Calculated properties

Task: estimate the transition-state theory on HSE06-D3(BJ)//r2SCAN+rVV10 result for the reaction Si2H6(g) + H* → SiH3* + SiH4(g) (exchange with a surface group; the molecule's Si atom gives one of its own H atoms to the leaving group, and takes the surface's) at a surface Si atom on H-covered Si0.75Ge0.25(001)-2×1, strained to the lattice of Si (−1.0%) (2.36 nm² cell) (remark: not checked against measurements; one random arrangement of the alloy).
Answer: base-10 logarithm of the rate constant (s⁻¹) at 800 °C, with the adsorbed state as the initial state 3.8 and base-10 logarithm of the rate constant (s⁻¹) at 1000 °C, with the adsorbed state as the initial state 5.2

Q: What does binary-encounter-Bethe (BEB) theory on Hartree-Fock orbitals with an ωB97M-V threshold give for gaseous ZrMe3 (name: trimethylzirconium) (remark: not checked against measurements; Hartree-Fock's electronic state may differ from DFT's)?
A: The maximum total electron ionization cross section σ_max is 14.7 Å² and the electron ionization (EI) cross-section peak energy is 67 eV.

Task: estimate the DFT (r2SCAN) result for an In atom (neighbours O at 2.06, 2.07, 2.13, 2.18 and 2.21 Å; nearest metal Ga at 3.08 Å; 4.65 Å from the defect) at an O vacancy (charge +1; the missing O was bonded to 1 In and 3 Ga; nearest metals Ga at 1.8 Å, Ga at 2.1 Å, Ga at 2.5 Å, In at 2.5 Å and Ga at 3.2 Å) in amorphous In-Ga-Zn oxide (In:Ga:Zn = 1:4:1) (remark: a learned potential made the glass; this form is never the stable one in HSE06).
Answer: s-orbital spin population in the atom's PAW sphere 0.003 electrons, atomic p spin population (PAW sphere) 0.000 electrons and d contribution to the atomic spin moment inside the PAW sphere 0.001 electrons

Q: What does ωB97X-D3(BJ) give for the gas-phase insertion BBr3 + SiH2 → BBr2SiH2Br?
A: The r(B–Br) of the reacting bond in the first reactant is 1.89 Å, the B-Br Mayer BO (reacting bond, reactant 1) is 1.38 and the q(B) (Hirshfeld, reactant 1) is 0.09 e.

Q: What does PBE0-D3(BJ)/SMD//B3LYP-D4 with no outer waters and a literature proton hydration energy give for the aqueous half-reaction [Co(C2H7NO)(H2O)4]³⁺ + e⁻ ⇌ [Co(C2H7NO)(H2O)4]²⁺ (ligand, in any protonation state: ethanolamine) (remark: the same calculation in ωB97M-V/SMD missed its lab check; the method's mean absolute error on like measurements is 0.38 V)?
A: The E°_red (vs. SHE) is 2.35 V.

Task: estimate the ωB97X-D3(BJ) result for gaseous Y(EtCp)2⁺ (singlet, rearranged, cation of: bis(ethylcyclopentadienyl)yttrium).
Answer: shortest d(Y–C) 2.513 Å

Task: estimate the r2SCAN+rVV10 result for Be-substituted m-phase HfO2 (P21/c) with a Be cation fraction of 3.12% and a compensating O-vacancy fraction of 1.56% (coherent with the (001) plane of the polar phase at 0% biaxial strain, in its own most stable orientation, one SQS supercell (Hf31BeO63)).
Answer: Z*(Be), mean 2.03 e, Z*(Hf), mean 5.10 e and Z*(O), mean -2.54 e

Task: estimate the r2SCAN ΔSCF on r2SCAN+rVV10 geometries result for an S atom (bonded to C, and to Al and Ni of the surface) of intact adsorbed COS on bare NiAl(110) (coverage 1.08 per nm²) (remark: not checked against measurements; at best metastable, as a reacted form is lower).
Answer: BE(S 2p3/2) + Φ(adsorbate-free surface) − BE(S 2p3/2, S bonded to C in COS gas) -3.95 eV, ΔBE_initial(S 2p3/2) vs. S bonded to C in COS(g), with Φ of the adsorbate-free surface added 0.01 eV and final-state term of ΔBE(S 2p3/2) vs. S bonded to C in gas-phase COS, after adding the work function Φ of the adsorbate-free surface -3.96 eV

Task: estimate the HSE06 ΔSCF on r2SCAN geometries result for Hf on In's site next to interstitial O in InGaZnO4 (space group P2/m) (Ga and Zn ordered in rows, charge +1, on the In site with 6 O at 2.17 to 2.23 Å and the O site with 1 Ga at 1.94 Å and 3 In at 2.21 to 2.23 Å, atom: Hf with 7 O at 2.07 to 2.35 Å, part of the defect) (remark: such values missed their lab check, which had only other elements; the frozen core may make Hf's shifts 10 to 20% too large).
Answer: Hf 4f BE shift referenced to the hafnium-on-gallium defect with charge +1 0.22 eV

Q: What does r2SCAN+rVV10 give for an isolated slab with 8 metal-atom layers built from bulk ferroelectric Pca21 HfO2 in the (011) orientation (polar c direction, ε∥ = +3% (biaxial), both faces bare, their signs taken from the polarization as cut) (remark: not checked against measurements; the film left that phase as it relaxed, and what it became depends on the search; the k-mesh can miss a band edge)?
A: The IE (positive polar face) is 6.29 eV, the ionization energy of the negative polar surface is 6.29 eV, the electron affinity of the positive polar surface is 1.78 eV, the P− surface electron affinity is 1.78 eV and the calculated energy gap (counting any surface states) is 4.51 eV.

Q: What does r2SCAN+rVV10//rev-vdW-DF2 give for SiH* → H* + Si* on Mo(111) (remark: not checked against measurements)?
A: The reaction energy with each species adsorbed separately is -0.50 eV.

Q: What does HSE06 ΔSCF on r2SCAN geometries give for a substitutional Bi impurity at the Ga site in beta-gallia (space group No. 12) (charge +2, on the Ga site with 6 O at 1.94 to 2.07 Å, atom: O with 3 Ga at 1.92 to 2.16 Å and 1 Bi at 2.14 Å, 2.1 Å from the defect) (remark: such values missed their lab check)?
A: The O 1s core-level shift relative to the same site in the perfect crystal is 1.22 eV and the O 1s BE shift referenced to the mean over O sites in the pristine host is 1.32 eV.

Q: What does r2SCAN+rVV10 give for a 2-atom Rh cluster on Ag(111) (lowest form found, unreacted with the surface) (remark: this method missed its lab check)?
A: The island binding energy per atom with respect to well-separated adatoms (> 0 if bound) is 0.68 eV, the dissociation energy for loss of one atom as an isolated adatom is 1.35 eV, the excess energy per atom relative to the bulk metal is 2.33 eV and the binding energy per atom relative to free atoms (positive = bound) is 3.46 eV.

Q: What does HSE06 ΔSCF give for the mean line of the regular Si atoms inside the amorphous SiO2 in a stack of o-HfO2(100)/a-SiO2 heterostructure (remark: one small model of the interface)?
A: The core-level Si 2p binding energy (from the valence band maximum of orthorhombic HfO2, calibrated to one measured line) is 100.07 eV.

Q: What does HSE06-D3//r2SCAN+rVV10 give for SOCl2 adsorbed on α-cristobalite SiO2(101) with 2.4 OSiMe3 and 2.4 OH per nm² (coverage 0.61 per nm², intact) (remark: not checked against measurements; distant slab atoms move, so it may depend on the cell's size; one of several forms of this termination; at best metastable, as a reacted form is lower in r2SCAN+rVV10)?
A: The adsorption energy, defined as E(adsorbate/surface) − E(surface) − E(free adsorbate) is -0.56 eV.

Task: estimate the r2SCAN ΔSCF on r2SCAN+rVV10 geometries result for an S atom (bonded to H and C, and to Al of the surface) of intact adsorbed MeSH on a-Al2O3 with OH coverage of 7.2 nm⁻² (adsorbate coverage of 0.90 per nm²) (remark: its lab check passed, but had no case like this; one small patch, and a learned potential made the glass; the surface is metastable, as it has a lower form).
Answer: BE(S 2p3/2) relative to E_vac of the surface prior to adsorption (single-line experimental calibration) 169.62 eV

Task: estimate the transition-state theory on r2SCAN+rVV10 result for the etch step (*Si)3SiF + H2O(g) → (*Si)2SiF(OH) + *SiH (H2O breaking the Si-Si back bond) on fluorine-terminated silicon (111) with one Si-F bond per top-layer atom (A_cell = 1.15 nm²) (remark: this method missed its lab check on barriers).
Answer: log10 of the rate of passage through the TS in s⁻¹ per free site from the gas-phase reactant at 1 Torr and 25 °C -15.7, log10 of the rate of passage through the TS in s⁻¹ per free site from the gas-phase reactant at 1 Torr and 250 °C -8.0, log10 of the rate of passage through the TS in s⁻¹ per free site from the gas-phase reactant at 1 Torr and 600 °C -3.8, log10 of the forward rate constant (s⁻¹) at 25 °C, starting from the adsorbed reactant -10.2, log10 of the forward rate constant (s⁻¹) at 250 °C, starting from the adsorbed reactant -1.0 and log10 of the forward rate constant (s⁻¹) at 600 °C, starting from the adsorbed reactant 4.0

Task: estimate the ωB97M-V//ωB97X-D3(BJ) result for the gas-phase dissociation Zr(NEtMe)3⁺ (rearranged) → Zr(NEtMe)2⁺ (rearranged) + NEtMe (remark: not checked against measurements).
Answer: D(0 K) 4.11 eV

Q: What does RPBE give for pseudomorphic Cu on Ni(111) (remark: the same calculation in r2SCAN+rVV10 missed its lab check on wetting; the program warned about an electronic state)?
A: The differential formation energy per atom of monolayer 1, unstrained bulk metal reference (wetting if negative) is -0.14 eV, the excess surface energy of the monolayer-covered substrate over the bare substrate, bulk-metal reference is -0.41 J m⁻² and the adsorption energy per atom of the first monolayer, free-atom reference (positive = exothermic) is 3.18 eV.

Q: What does rev-vdW-DF2 give for the formation of CH2CHC* and an adsorbed hydrogen atom from CH3CHC* on silicon-terminated C49-type TiSi2(021) (Miller indices for a < c < b) (remark: not checked against measurements)?
A: The reaction energy with each species adsorbed separately is -0.18 eV.

Q: What does ωB97M-V/SMD//B3LYP-D4 with no outer waters and a literature proton hydration energy give for the aqueous equilibrium [MoO(OH)2(H2O)3]⁺ ⇌ [MoO(OH)3(H2O)] + H2O + H⁺ (remark: this method missed its lab check; the method's mean absolute error on like measurements is 4.1 log units)?
A: The acid dissociation exponent at 25 °C is -3.5 and the standard reaction Gibbs energy at 25 °C is -20.3 kJ mol⁻¹.

Q: What does harmonic transition-state theory on optB88-vdW//rev-vdW-DF2 give for the elementary step CH2CCHC* + * → CHCCHC* + H* on θ-CuAl2(001) with Al termination (remark: the same calculation in rev-vdW-DF2 missed its lab check on barriers; the surface itself rearranges)?
A: The log10 of the forward rate coefficient in s⁻¹ at 200 °C is 1.3, the log10 of the forward rate coefficient in s⁻¹ at 300 °C is 3.4, the log10 of the forward rate coefficient in s⁻¹ at 400 °C is 4.9 and the log10 of the reverse rate constant in s⁻¹ at 300 °C, per site at unit coverages is 8.6.

Task: estimate the rev-vdW-DF2 result for the CsCl-type RuSi(110) slab with one Sn-for-Si substitution 2.1 Å below its Ru/Si-terminated surface.
Answer: z(Sn) − z(top atoms of clean surface) -2.08 Å, off-site relaxation distance of tin 0.03 Å, Sn–Ru nearest-neighbour distance 2.56 Å, Sn–Si nearest-neighbour distance 2.96 Å, atoms-in-molecules (AIM) charge of tin 0.78 e and maximum relaxation distance of any host atom 0.16 Å

Task: estimate the hybrid DFT (HSE06) result for the Cl dopant at the O site of amorphous In-Zn-O with cation ratio In:Zn = 1:3 (remark: a learned potential made the glass; not checked against measurements; some sites trap no further electrons; some of its traps are shallow in r2SCAN, and may ionise in a larger cell).
Answer: site-to-site variation (standard deviation) of the +1/-1 defect level 0.40 eV

Task: estimate the ωB97X-D3(BJ) result for gaseous Ga(OEt) (name: ethoxogallium).
Answer: r(Ga-O) 1.798 Å

Q: What does PBE0-D3(BJ)//ωB97X-D3(BJ) give for the gas-phase dissociative ionization e⁻ + TiCpCl3 → TiCpCl2 + Cl⁺ + 2 e⁻ (remark: not checked against measurements)?
A: The thermodynamic energy threshold E_thr at 0 K is 16.52 eV.

Q: What does PBE0-D3(BJ) give for the gas-phase reaction HfEt3 → HfEt2 + Et (remark: not checked against measurements)?
A: The bond dissociation enthalpy, ΔH_298 is 277.8 kJ mol⁻¹ and the reaction entropy ΔSr (298 K, 1 bar) is 174 J/(mol K).

Task: estimate the a collision-limit estimate on ωB97M-V//PBE0-D3(BJ) with Lindemann falloff result for the gas-phase reaction SiI3N(C(CH3)(NCH(CH3)2))(CH(CH3)2) → SiI3N(C(CH3)(NCH(CH3)2))(CHCH3) + CH3 (remark: not checked against measurements).
Answer: upper bound on the rate constant as log10(k/s⁻¹), 300 °C, 100 Pa N2 -10.1

Task: estimate the rev-vdW-DF2 result for Mo in place of one W atom 1.2 Å below the Si-terminated tetragonal WSi2(112) surface.
Answer: z(Mo) − z(top atoms of clean surface) -1.21 Å, off-site relaxation distance of molybdenum 0.00 Å, Mo–Si nearest-neighbour distance 2.52 Å, atoms-in-molecules (AIM) charge of molybdenum 0.15 e and maximum relaxation distance of any host atom 0.17 Å

Task: estimate the transition-state theory on rev-vdW-DF2//r2SCAN+rVV10 result for the reaction HfCl4 → HfCl3* + Cl* at a full inhibitor layer of acetic acid (bound by AcOH + OH* → C2H3O2* + H2O; 5.7 per nm²) on OH-terminated wz-CoO(0001), 5.7 bridge-bonded OH per nm², a model for cobalt's native oxide (1.40 nm² slab cell, gas phase at 10 Pa) (remark: not checked against measurements; an unconfirmed saddle; this method nearly closes the oxide's gap; with estimated vibrations).
Answer: log10 of the first-order rate constant for reaction of the adsorbed species, in s⁻¹, at 250 °C -1.4

Q: What does r2SCAN+rVV10 give for AlEt3 adsorbed on hydroxylated hexagonal La2O3(0001), with 10.0 OH per nm² (coverage 0.83 per nm², intact) (remark: one of several forms of this termination; the surface is metastable, as it has a lower form)?
A: The E_def,surf is 0.50 eV, the ΔE_def of the adsorbate is 0.68 eV, the ΔE_int of the deformed adsorbate and slab is -3.64 eV and the adsorption energy contribution from nonlocal vdW correlation is -0.50 eV.

Q: What does rev-vdW-DF2 give for the cyclo-CH2CH2CH2CHCH2CH2CHCH adsorption structure on Cu(111)?
A: The net charge of the adsorbed species by Bader analysis is -0.22 e, the ΔΦ_ads at an area of 0.9 nm² per adsorbate is -0.90 eV and the ω_max of the adsorbate (harmonic) is 2990 cm-1.